formula & symmetry & method & remark & result \\
\hline
orthorhombic Cs₂SO₄ & - & r²SCAN & without LO-TO splitting & highest phonon wavenumber at q = 0 (without LO–TO splitting) 1134 1/cm \\
Sn₃ZnCs₂Se₈ & P2₁2₁2₁, orthorhombic & GGA-PBE & it relaxed far from the starting structure & E_form -0.69 eV atom⁻¹ \\